Calculated properties

alpha-aluminum oxide, Rh interstitial defect, μ_tot(q = +3) = 0 μB, μ_tot(q = +2) = 1 μB, q = +2 in a metastable atomic configuration; DD-r2SCAN; transition level above valence band (+3/+2): 4.53 eV; transition level below conduction band (+3/+2): 5.62 eV
zinc-blende Ge0.5Si0.5, Bi on the Si site; HSE06 + a hydrogenic model with r2SCAN's band mass (remark: spin-orbit coupling matters here, and is left out; this method missed its lab check); transition level above valence band (+1/0): 1.07 eV; transition level below conduction band (+1/0): 0.02 eV